Simulation summary

clean (110) facet of W, (cyclopentadienyl)tris(dimethylamido)hafnium adsorbed on a full inhibitor layer of butyltrihydroxysilane (bound by Si(nBu)(OH)3 → SiC4H11O3* + ½ H2; 5.4 per nm²), less one molecule per cell,, 1.48 nm² cell; transition-state theory on rev-vdW-DF2//r2SCAN+rVV10 (remark: not checked against measurements; the reference layer relaxed to a lower form; with estimated vibrations); log10 of the rate constant of molecular desorption in s⁻¹ (150 °C): 12.5
hydroxylated monoclinic ZrO2(-111), with 4.5 bridging OH per nm², carrying the product of O-H* + MoO2(acac)2 → O-MoO2(acac)* + Hacac, reaction MoO2(acac)* + H2 → MoHO2* + Hacac, 1.33 nm² cell; r2SCAN+rVV10; H-O distance at the transition state (a bond that the reaction forms): 1.29 Å; Mo-H distance at the transition state (a bond that the reaction forms): 1.90 Å; H-H distance at the transition state (a bond that the reaction breaks): 0.95 Å; Mo-O distance at the transition state (a bond that the reaction breaks, shorter of two): 2.11 Å; Mo-O distance at the transition state (a bond that the reaction breaks, longer of two): 2.85 Å; lower bound on the transition state's imaginary frequency: 815 cm-1
a-HfO2 slab with 6.7 surface OH per nm², tetrakis(dimethylamido)hafnium adsorbed on a full inhibitor layer of isopropanol (bound by iPrOH + OH* → C3H7O* + H2O; 5.0 per nm²), less one molecule per cell,, 1.19 nm² cell; optB88-vdW//r2SCAN+rVV10 (remark: not checked against measurements; one patch of a glass that a learned potential made); molecular adsorption energy (negative if bound): -0.94 eV
(2×2)-O/Ru(0001) with 1/4 ML of O at hcp sites, full inhibitor layer of butanethiol (bound by BuSH → C4H9S* + ½ H2), 1.76 nm² cell, 5.7 molecules per nm²; r2SCAN+rVV10; mean length of the S-Ru bonds to the surface: 2.44 Å; mean Bader charge of a molecule's largest adsorbed fragment: -0.23 e; change in the cell's dipole moment from the uninhibited surface (positive if its positive end points outward): 1.99 e Å
a-Si3N4 with 4.3 NH2/nm² and 4.3 NH/nm², reaction [C2H4S2]H* + Ru(EtCp)2 → [C2H4S2]Ru(EtCp)* + EtCpH (Ru(EtCp)2 = bis(ethylcyclopentadienyl)ruthenium) at a full inhibitor layer of 1,2-ethanedithiol (bound by ethanedithiol + NH2* → C2H5S2* + NH3; 3.4 per nm²), 1.16 nm² cell; r2SCAN+rVV10 (remark: one patch of a glass that a learned potential made; the reference layer relaxed to a lower form; the slab has a lower form); reacting H-C distance at the transition state: 1.45 Å; reacting Ru-S distance at the transition state: 2.37 Å; reacting S-H distance at the transition state: 1.60 Å; reacting Ru-C distance at the transition state (shortest of 5): 2.28 Å; reacting Ru-C distance at the transition state (longest of 5): 3.25 Å
bare Cu(100), bis(ethylcyclopentadienyl)ruthenium adsorbed on a full inhibitor layer of butanethiol (bound by BuSH → C4H9S* + ½ H2; 5.9 per nm²), 1.01 nm² cell; rev-vdW-DF2//r2SCAN+rVV10 (remark: not checked against measurements; crowded by its periodic images); molecular adsorption energy (negative if bound): -0.65 eV
bare TiN(100), MoO2Cl2 adsorbed on a full inhibitor layer of methanethiol (bound by MeSH → CH3S* + ½ H2; 6.2 per nm²), 1.78 nm² cell, gas at 10 Pa; transition-state theory on rev-vdW-DF2//r2SCAN+rVV10 (remark: not checked against measurements; it binds more strongly between the inhibitors; its electronic state is in doubt; rates may be too high at low temperature; with estimated vibrations); log10 of the equilibrium fractional coverage by the intact molecule, ignoring reactions (400 °C): -9.8
hydroxylated hexagonal La2O3(0001) (10.0 OH/nm²), reaction Ru(tmm)(CO)3 → Ru(tmm)(CO)2* + CO (Ru(tmm)(CO)3 = tricarbonyl(trimethylenemethane)ruthenium) at a full inhibitor layer of aniline (bound by aniline + OH* → C6H6N* + H2O; 3.3 per nm²), 1.20 nm² cell; HSE06-D3(BJ)//r2SCAN+rVV10 (remark: not checked against measurements; from a constrained structure, not a true saddle; the slab has a lower form; the surface has many forms, and lower ones may exist); transition-state energy (relative to the separated reactants): 3.03 eV; activation barrier (from the adsorbed state): 3.77 eV; shift of the transition-state energy by the inhibitor (inhibited less uninhibited surface, each at its best site): 2.38 eV